DFT results

At the r²SCAN level, the (010) face of Na$_{2}$K$_{3}$I$_{5}$ in Immm, #71 (3.4 Å film) shows a surface energy of 0.12 J/m2.